Computed values

Within PBEsol, Au on Rh's site at the 1/2⟨110⟩ edge dislocation in Rh (Fm-3m) (Burgers vector 1/2⟨110⟩, line along ⟨112⟩, glide plane (111), one defect per 9.3 Å of line) is found to have a d$_{NN}$(Au) at the dislocation core of 2.64 Å, a Löwdin atomic charge of Au at the dislocation core of 0.46 e, a separation between the most favourable binding site and the centre of the dislocation core of 4.4 Å and a ΔV/V (Voronoi) of its most favorable site in the clean core of 7.6 %.